DFT results

amorphous InGaZnO4 (a-InGaZnO4), O atom (bonded to 1 In, 1 Ga and 1 Zn; 3.54 Å from the defect) at an O vacancy holding one H (charge +1; as H on metal; the missing O was bonded to 2 In and 1 Ga; nearest metals Ga at 1.8 Å, In at 2.2 Å, In at 3.0 Å, Ga at 3.7 Å and Ga at 3.7 Å) | LAK on r²SCAN geometries (remark: such values missed their lab check; a learned potential made the glass) | quadrupole coupling C_Q of ¹⁷O: 5.25 MHz